According to HSE06, neutral V_Ga in tetragonal GaAuPt6 [P4/mmm] (simulation box of 32 atoms) has a near-Fermi-level density of states (DOS, window half-width ≈ 0.4 eV) of 0.682 states/eV per atom. According to r²SCAN+SOC, Zr3TiSb2As2 [P3m1] has a near-Fermi-level density of states (DOS, window half-width ≈ 0.4 eV) of 0.368 states/eV per atom. At the WC level, Pt_Ir in cubic Ir4YMg [F-43m] (with 25% platinum) shows a near-Fermi-level density of states (DOS, window half-width ≈ 0.4 eV) of 0.754 states/eV per atom. At the BEEF-vdW level, Hf_Ir in hexagonal Al3Ir [P6_3/mmc] (with 25% hafnium) shows a near-Fermi-level density of states (DOS, window half-width ≈ 0.4 eV) of 0.310 states/eV per atom. According to r²SCAN, Ca_Ba in cubic InWBa2O6 [Fm-3m] (sublattice concentration 1/8) (remark: doubtful: the average over energy may be far from the value at the Fermi level itself, and can even change the other way) has a near-Fermi-level density of states (DOS, window half-width ≈ 0.4 eV) of 0.578 states/eV per atom. At the MGGAC level, Sn_Ir in monoclinic Ir2La5O12 [C2/m] (sublattice concentration 1/4) (remark: doubtful: a missing or small moment may come from starting with too little spin, or none) shows a near-Fermi-level density of states (DOS, window half-width ≈ 0.4 eV) of 0.310 states/eV per atom. According to vdW-DF-cx, Ti substituting for Hf in Hf4Co7Ge6 [Im-3m] (1 in 8) has a near-Fermi-level density of states (DOS, window half-width ≈ 0.4 eV) of 0.558 states/eV per atom. At the rMS-RPBEl level, orthorhombic Ti7As2S2 [Imm2] shows a near-Fermi-level density of states (DOS, window half-width ≈ 0.4 eV) of 0.629 states/eV per atom. At the r²SCAN+SOC level, Hf_Sr (site 1 of 2) in rhombohedral Sr3SbO6 [R-3] (sublattice concentration 1/12) shows a near-Fermi-level density of states (DOS, window half-width ≈ 0.4 eV) of 0.614 states/eV per atom. According to optPBE-vdW, orthorhombic Ni2MoSi3 [Pmc2_1] has a near-Fermi-level density of states (DOS, window half-width ≈ 0.4 eV) of 0.291 states/eV per atom. According to HSE06, Co3Al4 [C2/m] has a near-Fermi-level density of states (DOS, window half-width ≈ 0.4 eV) of 0.464 states/eV per atom. At the HSE06 level, Co_Rh (10-fold site) in hexagonal Ga6Rh4Y [P-6m2] (sublattice concentration 1/12) (remark: doubtful: a missing or small moment may come from starting with too little spin, or none) shows a near-Fermi-level density of states (DOS, window half-width ≈ 0.4 eV) of 0.299 states/eV per atom.